Simulation summary

Calculations on CSi3 [P3m1] (+1% uniaxial strain along [0001]) with DFT (PBE) yield a DOS within ~0.2 eV of EF of 0.227 states/eV per atom, an avg. Fermi velocity vF of 5.114 10⁵ m/s, an energy difference ΔE with respect to the unstrained lattice of 1.348 meV atom⁻¹ and a longitudinal stress in uniaxial tension (+) or compression (−) of 2.681 GPa.
Calculations on TiWSi2 [Pmc21] (under uniaxial strain of -1.5% in the [010] direction) with r2SCAN meta-GGA yield a DOS within ~0.2 eV of EF of 0.662 states/eV per atom, an energy difference ΔE with respect to the unstrained lattice of 3.977 meV atom⁻¹ and a longitudinal stress in uniaxial tension (+) or compression (−) of -5.818 GPa.
Calculations on Hf4CN3 [R-3m] (+3% uniaxial strain along [0001]) with r2SCAN+rVV10 yield a DOS within ~0.2 eV of EF of 0.258 states/eV per atom.
Calculations on Zr2ZnCaO6 [P4/mmm] with DFT (PBEsol) (remark: doubtful) yield a DOS within ~0.2 eV of EF of 0.075 states/eV per atom.
Calculations on ZrSiO [P4/nmm] with DFT-LDA yield a DOS within ~0.2 eV of EF of 0.185 states/eV per atom.
Calculations on Ca2ScMnBi4 [P-4m2] with DFT (PBEsol) yield a DOS within ~0.2 eV of EF of 0.634 states/eV per atom, a spin polarization near the Fermi level of -57.54 % and a maximum local spin moment of 3.698 μ_B.
Calculations on TaScB2 [Pmn21] (-0.75% (010) biaxial strain) with DFT (PBEsol) yield a DOS within ~0.2 eV of EF of 0.506 states/eV per atom, an energy difference ΔE with respect to the unstrained lattice of 2.074 meV atom⁻¹ and an average in-plane stress (tensile positive) of -3.668 GPa.
With DFT (PBE), we obtain for VHfN2 [P-6m2] a DOS within ~0.2 eV of EF of 0.612 states/eV per atom and an avg. Fermi velocity vF of 3.858 10⁵ m/s.
Calculations on CoRu2 [C2/c] with optB88-vdW yield a DOS within ~0.2 eV of EF of 1.163 states/eV per atom.
With DFT (PBEsol), we obtain for iron diboride [P6/mmm] (under uniaxial strain of -2.4% in the [0001] direction) a DOS within ~0.2 eV of EF of 0.605 states/eV per atom, an avg. Fermi velocity vF of 3.589 10⁵ m/s, a spin polarization near the Fermi level of -25.05 %, a maximum local spin moment of 0.468 μ_B and a longitudinal stress in uniaxial tension (+) or compression (−) of -3.481 GPa.
Calculations on FeCo [Pm-3m] (at 6 GPa) with revPBE yield a DOS within ~0.2 eV of EF of 0.681 states/eV per atom, a spin polarization near the Fermi level of -59.29 % and a maximum local spin moment of 2.841 μ_B. In the lab, FeCo (Pm-3m) at ambient pressure shows an ordered moment of 2.9 μB (for Fe).
With r2SCAN+rVV10, we obtain for ZnSnN2 [P-6m2] a DOS within ~0.2 eV of EF of 0.239 states/eV per atom and an avg. Fermi velocity vF of 2.846 10⁵ m/s.
With DFT-LDA, we obtain for Sn3Ge7 [R3m] (+2.25% biaxial strain in the (0001) plane) a DOS within ~0.2 eV of EF of 0.142 states/eV per atom.
Calculations on Ti3Zn [Pmm2] (+0.75% biaxial strain in the (001) plane) with WC yield a DOS within ~0.2 eV of EF of 1.033 states/eV per atom, an avg. Fermi velocity vF of 1.486 10⁵ m/s, an energy difference ΔE with respect to the unstrained lattice of 1.045 meV atom⁻¹ and an average in-plane stress (tensile positive) of 1.479 GPa.
With r2SCAN+rVV10, we obtain for NiIrGeSi [Pm] a DOS within ~0.2 eV of EF of 0.158 states/eV per atom.
With DFT (PBEsol), we obtain for Co3RuSi4 [R3] (+3% (0001) biaxial strain) a DOS within ~0.2 eV of EF of 0.756 states/eV per atom and a maximum local spin moment of 0.002 μ_B.
With r2SCAN meta-GGA, we obtain for ReMoS2Te2 [P3m1] (under uniaxial strain of +1.6% in the [0001] direction) a DOS within ~0.2 eV of EF of 0.416 states/eV per atom.
Calculations on MoNbN2 [P-6m2] with r2SCAN+rVV10 yield a DOS within ~0.2 eV of EF of 0.477 states/eV per atom and an avg. Fermi velocity vF of 3.777 10⁵ m/s.
Calculations on VTi2TaSi4 [Pmmm] (in the ZrTi2VSi4 lattice) with WC (remark: doubtful: the average over energy may be far from the value at the Fermi level itself, and can even change the other way) yield a DOS within ~0.2 eV of EF of 0.618 states/eV per atom.
Calculations on B2 ZnAu [Pm-3m] with WC yield a DOS within ~0.2 eV of EF of 0.238 states/eV per atom and an avg. Fermi velocity vF of 14.57 10⁵ m/s.
Calculations on a sheet of ReWS4 with MS2 yield a DOS within ~0.2 eV of EF of 0.521 states/eV per atom.
With rev-vdW-DF2, we obtain for ReMoS4 [P-6m2] (at 2 GPa) a DOS within ~0.2 eV of EF of 0.563 states/eV per atom and a maximum local spin moment of 0.000 μ_B.
With LAK, we obtain for Pb3Si [R3m] a DOS within ~0.2 eV of EF of 0.259 states/eV per atom.
Calculations on aluminium [I41/amd] with DFT (PBE) yield a DOS within ~0.2 eV of EF of 0.491 states/eV per atom and an avg. Fermi velocity vF of 13.80 10⁵ m/s.